{"formula": "D03 AlCu₃(111)", "case": "outermost layer Cu, subsurface Cu and Al", "xc": "r²SCAN", "work function [eV]": 4.23}
{"formula": "rutile O₂Ti", "case": "titanium-site rhodium, at the chemical potential limit most favorable to the defect", "xc": "r2SCAN with HSE06 band edges", "remark": "further charges may be stable", "formation energy with Fermi level in mid gap [eV]": 0.22}
{"formula": "Y3Si2O8Cl", "sg": "Pnma", "case": "(010) surface, ending in half a plane of YCl over O", "xc": "r²SCAN", "computed gap at face [eV]": 4.73}
{"formula": "Ruddlesden-Popper O₄Sr₂Ti(001)", "sg": "I4/mmm, no. 139", "case": "outermost layer O, subsurface Sr, from the bulk band edges", "xc": "HSE06", "ionization energy [eV]": 4.73}